Calculations on SrCu₂GaSn (Imm2, No. 44) (cell parameters taken from SrAg₂GaSn) with HSE06 yield an electronic density of states near the Fermi level (within about 0.2 eV) of 0.418 states/eV per atom.